First-principles data

Crystal; Symmetry; Functional; Electronic permittivity; Lowest optical vibration at Γ [cm⁻¹]; Highest vibration at Γ, with the longitudinal shift [cm⁻¹]; measured
chalcopyrite ZnGeP2; I-42d; HSEsol; 9.75; 100; 419; electronic permittivity = 10.07 (chalcopyrite)